Computed values

Within PBE, barium yttrium tantalate (P4/mmm, #123) (uniaxially strained by +2% along [110]) (remark: doubtful) is found to have a hole eff. mass (directional harmonic avg.) of 0.703 mₑ.

Within PBE, NaNdZr2O6 (Fm-3m) (at 20 GPa) is found to have a total magnetic moment per atom of 0.3 μ_B/atom.